When NH2N* dissociation to NH2* + N* at the (0001) surface of ruthenium is calculated with rev-vdW-DF2 (remark: not checked against measurements), the reaction energy (each species adsorbed separately) is -1.59 eV.
We ran optB88-vdW//r2SCAN+rVV10 on the reaction [C2H3O2]* + Zr(NMe2)4 → NMe2* + [C2H3O2]Zr(NMe2)3 (Zr(NMe2)4 = tetrakis(dimethylamido)zirconium) at a full inhibitor layer of acetic acid (bound by AcOH + OH* → C2H3O2* + H2O; 3.4 per nm²) on amorphous SiO2 with 4.1 OH/nm² (A = 1.45 nm² per cell) (remark: not checked against measurements; one patch of a glass that a learned potential made; the slab has a lower form) and found that its reaction energy (from the separated reactants to the adsorbed products) is -1.80 eV and its reaction energy (from the separated reactants to the separated products) is -0.54 eV.
We ran optB88-vdW//rev-vdW-DF2 on CH3C(O)2CHC(C)O* dissociation to CH3C(O)2CC(C)O* + H* at the (110) surface of molybdenum (remark: not checked against measurements) and found that its reaction energy (each species adsorbed separately) is 0.29 eV.
We ran optB88-vdW//r2SCAN+rVV10 on the reaction N-H* + Ru(EtCp)2 → N-Ru(EtCp)* + EtCpH (Ru(EtCp)2 = bis(ethylcyclopentadienyl)ruthenium) at a full inhibitor layer of trichloro(propyl)silane (bound by Si(nPr)Cl3 + H* → SiC3H7Cl2* + HCl; 2.6 per nm²) on a-Si3N4 with an areal density of 4.3 per nm² for NH2 and 4.3 per nm² for NH (A = 1.16 nm² per cell) (remark: not checked against measurements; its edge-sharing tetrahedra may be unusually reactive; one patch of a glass that a learned potential made; the slab has a lower form) and found that its reaction energy (from the separated reactants to the adsorbed products) is 1.69 eV and its reaction energy (from the separated reactants to the separated products) is 2.02 eV.